First-principles data

B3LYP-D4/C-PCM gives the intermediate in the aqueous cleavage of the Si-C bond of Si(OH)3-CH2SiH3 (a cluster model of SiC or SiCO) by HF (4 further explicit waters, etchant at 1 mol/L, dissociative path; at this point: with the bond broken and nothing in its place) a Si–C distance to the leaving group of 3.924 Å.
rev-vdW-DF2//r2SCAN+rVV10 predicts that ClF₃ adsorption on OH- and H-covered Si(100)-2×1, one OH and one H per dimer, all OH on the same side of the row (coverage 0.85 per nm², intact) (remark: not checked against measurements; at best metastable, as a reacted form is lower in r2SCAN+rVV10) has an adsorption energy E_ads (negative = exothermic) of -0.76 eV.